First-principles data

GdYO₃ in Pnma was studied in HSE06, where its theoretical electronic band gap equals 6.16 eV.
Y₃RhPt₈ in R3m was studied in r2SCAN, where its Y 4d partial density of states at the Fermi level per eV per Y atom equals 0.60, its Rh 4d partial density of states at the Fermi level per eV per Rh atom equals 1.37 and its Pt 5d partial density of states at the Fermi level per eV per Pt atom equals 0.49.